Formula; Space group; Case; Theory; Result; measured
CaPtN; P42/mmc; -; DFT-PBEsol; "DOS within ~0.2 eV of EF 0.304 states/eV per atom; Hill-averaged shear modulus GH 54.52 GPa; E_VRH 141.7 GPa; elastic modulus C11 381.9 GPa; elastic modulus C12 80.51 GPa; elastic modulus C13 47.16 GPa"; -
tetragonal Ga1 Hf4 P1; I422, no. 97; -; hybrid DFT (HSE06); DOS within ~0.2 eV of EF 0.339 states/eV per atom; -
tetragonal Ca1 O1 Sn1 Y2; P4/mmm, no. 123; -; rSCAN; DOS within ~0.2 eV of EF 0.724 states/eV per atom; -
cubic Ca2 Cu1 Pd1; Fm-3m, no. 225; -; revTPSS; "DOS within ~0.2 eV of EF 0.463 states/eV per atom; Fermi-surface average of vF 6.736 10⁵ m/s"; -
L10 NiFe; -; -; DFT (LDA); "DOS within ~0.2 eV of EF 0.741 states/eV per atom; Fermi-surface average of vF 3.893 10⁵ m/s; DOS spin polarization near EF -4.03 %; maximum local spin moment 2.305 Bohr magnetons"; Fe0.5Ni0.5 (alloy, Fm-3m): ordered moment 2.6 μB (for Fe, neutron diffraction and magnetometry)
LaAl2SiSn; P3m1; -; N12; DOS within ~0.2 eV of EF 0.417 states/eV per atom; -
tetragonal Y2 Zn1; P4/mmm, no. 123; -; DFT (LDA); DOS within ~0.2 eV of EF 1.127 states/eV per atom; -
cubic Co2 Mn1 Pb1; Fm-3m, no. 225; -; DFT (LDA); "DOS within ~0.2 eV of EF 0.369 states/eV per atom; Fermi-surface average of vF 5.042 10⁵ m/s; DOS spin polarization near EF 60.23 %; maximum local spin moment 3.093 Bohr magnetons"; -
tetragonal C2 Hf3 N2 V1; P4mm, no. 99; -; DFT (r2SCAN); DOS within ~0.2 eV of EF 0.316 states/eV per atom; -
tetragonal Al1 Ge1 Ru2; P4/mmm, no. 123; lattice fixed to that of Ru2GeSn; DFT (LDA); "DOS within ~0.2 eV of EF 0.629 states/eV per atom; Fermi-surface average of vF 4.138 10⁵ m/s"; -
tetragonal Nb1 Sc2 Zn1; P4/mmm, no. 123; lattice fixed to that of Sc2ZrZn; BLYP; "DOS within ~0.2 eV of EF 1.060 states/eV per atom; Fermi-surface average of vF 2.791 10⁵ m/s"; -
SrGa2Bi; P4/mmm; -; WC; DOS within ~0.2 eV of EF 0.506 states/eV per atom; -
cubic C1 Cu2 Ni6; Fm-3m, no. 225; -; DFT-PBEsol; "DOS within ~0.2 eV of EF 1.042 states/eV per atom; Hill-averaged shear modulus GH 75.98 GPa; E_VRH 204.6 GPa; elastic modulus C11 296.1 GPa; elastic modulus C12 184.5 GPa; elastic modulus C44 93.47 GPa"; -
trigonal Cu3 Te2; P-3m1, no. 164; lattice fixed to that of Ag3Te2; PBEsol+D3(BJ); DOS within ~0.2 eV of EF 0.442 states/eV per atom; -
rhombohedral N1 Sn1 Ti2; R-3m, no. 166; -; rVV10; "DOS within ~0.2 eV of EF 0.756 states/eV per atom; Fermi-surface average of vF 3.633 10⁵ m/s"; -
ScCdNi4; F-43m; +1% uniaxial strain along [001]; DFT-PBEsol; "DOS within ~0.2 eV of EF 0.692 states/eV per atom; energy difference ΔE with respect to the unstrained lattice 0.695 meV/atom; stress along the uniaxial loading direction (positive for tension) 1.705 GPa"; -
orthorhombic Sn1 Ti2 Zn2; Cmmm, no. 65; -; DFT (LDA); DOS within ~0.2 eV of EF 0.739 states/eV per atom; -
tetragonal Ag3 Ca1 Mg2; P4/mmm, no. 123; -; DFT-PBEsol; "DOS within ~0.2 eV of EF 0.388 states/eV per atom; elastic modulus C11 56.12 GPa; elastic modulus C12 62.61 GPa; elastic modulus C13 51.94 GPa; elastic modulus C33 88.43 GPa; elastic modulus C44 33.08 GPa"; -
trigonal N3 Y1 Zr2; P-3m1, no. 164; -; rev-vdW-DF2; DOS within ~0.2 eV of EF 0.273 states/eV per atom; -
rhombohedral Ba2 Pd1 Rh1; R3m, no. 160; -; hybrid DFT (HSE06); "DOS within ~0.2 eV of EF 0.471 states/eV per atom; Fermi-surface average of vF 3.700 10⁵ m/s"; -
hexagonal Bi1 P1 Sc2; P6_3/mmc, no. 194; -; DFT (LDA); DOS within ~0.2 eV of EF 0.531 states/eV per atom; -
rhombohedral S3 Se2 Te1 Ti3; R3, no. 146; pressure: 1.5 GPa; rVV10; DOS within ~0.2 eV of EF 0.349 states/eV per atom; -
tetragonal Al1 Ti3; I4/mmm, no. 139; -; TM; "DOS within ~0.2 eV of EF 1.032 states/eV per atom; Fermi-surface average of vF 2.151 10⁵ m/s"; -
tetragonal Al5 Ir1 Ni2 Ru2; P4mm, no. 99; under uniaxial strain of +3% in the [100] direction; SCAN; DOS within ~0.2 eV of EF 0.393 states/eV per atom; -
BaCa4Cd; P4/mmm; -1.5% biaxial strain in the (001) plane; DFT (r2SCAN); "DOS within ~0.2 eV of EF 1.163 states/eV per atom; average in-plane stress (σxx + σyy)/2 (tensile > 0) -0.321 GPa"; -
CuGeP2; I-42d; +1% biaxial strain in the (001) plane; hybrid DFT (HSE06); "DOS within ~0.2 eV of EF 0.431 states/eV per atom; energy difference ΔE with respect to the unstrained lattice 0.583 meV/atom; average in-plane stress (σxx + σyy)/2 (tensile > 0) 0.742 GPa"; -
cubic Ga1 Zn2 Zr1; Fm-3m, no. 225; -; HISS+SOC; "DOS within ~0.2 eV of EF 0.514 states/eV per atom; Fermi-surface average of vF 7.039 10⁵ m/s"; -
orthorhombic Mn5 Si1; Cmmm, no. 65; pressure: 8 GPa; AM05; "DOS within ~0.2 eV of EF 1.220 states/eV per atom; DOS spin polarization near EF 41.90 %; maximum local spin moment 2.049 Bohr magnetons"; -
Sn5GeSi3C; Cm; at 1 GPa; hybrid DFT (HSE06); DOS within ~0.2 eV of EF 0.027 states/eV per atom; -
cubic Al2 Pd1 Ru1; Fm-3m, no. 225; -; DFT (r2SCAN); DOS within ~0.2 eV of EF 0.330 states/eV per atom; -
NbW; Cmmm; at 10 GPa; vdW-DF-cx; "DOS within ~0.2 eV of EF 0.555 states/eV per atom; Fermi-surface average of vF 8.297 10⁵ m/s; ħω_p (directional average) 8.484 eV; orientation-averaged ρλ product 6.467 10⁻¹⁶ Ω m²"; -
rhombohedral Se2 Ta1; R-3m, no. 166; sheared by +2.25% between the [1-100] and [11-20] axes; rev-vdW-DF2; "DOS within ~0.2 eV of EF 0.559 states/eV per atom; Fermi-surface average of vF 4.839 10⁵ m/s; energy difference ΔE with respect to the unstrained lattice 1.939 meV/atom; τ_shear 1.192 GPa"; -